Computed values

Within r2SCAN, Nb2Mo8Ga (C2/m, monoclinic) is found to have a g(EF) of 0.64 per eV per atom.

Within r2SCAN with spin–orbit coupling, MnCoRuGe (F-43m, cubic) is found to have an orbital magnetic moment of ruthenium with spins along [110] of -0.003 Bohr magnetons and an orbital magnetic moment of germanium with spins along [110] of 0.000 Bohr magnetons.

Within r2SCAN, BaZrSi3O9 (P-6c2) is found to have an electron DOS effective mass of 3.9 m_e, a CB effective density of states at 300 K of 1.9e+20 cm⁻³, an energy separation between the two lowest conduction bands of 0.14 eV, an effective mass of a hole (m*h) of 3.1 m_e, a DOS effective mass m*_DOS (holes) of 7.2 m_e and a 300 K effective density of valence-band states NV of 4.8e+20 cm⁻³.

Sr2Ni4SbAs3 (P-4m2, tetragonal) was studied in r2SCAN, where its volume equals 18.0 Å³ per atom.